gaseous Fe(acac)3 (acac: acetylacetonato) was studied in PBE0-D3(BJ) (remark: a ground state's spin is unsure), where its min. d(Fe-O) (central atom–ligand) equals 2.007 Å, its longest center-to-ligand Fe-O distance equals 2.017 Å, its IAO charge on the central Fe equals 1.85 e and its q_Bader(Fe), central atom equals 2.00 e. gaseous FeO(OH)2⁺ (quartet, cation of: dihydroxooxoiron) was studied in ωB97X-D3(BJ) (remark: a ground state's spin is unsure), where its minimum Fe–O distance between central atom and ligand equals 1.601 Å, its longest center-to-ligand Fe–O distance equals 1.688 Å, its smallest O–Fe–O valence angle equals 115 deg and its largest O–Fe–O bond angle equals 131 deg.